Calculated properties

B on Si's site with added H near the interface of nitrided SiO2 on 4H-SiC(11-20), 1.9 Å into the 4H-SiC from interface 1 by HISS (remark: one site in one model; one charge is only metastable; its depth differs with its charge; the same calculation in HSE06 missed its lab check) -> transition level above valence band of 4H-SiC (0/-2) 4.12 eV, transition level above valence band of 4H-SiC (-1/-2) 4.14 eV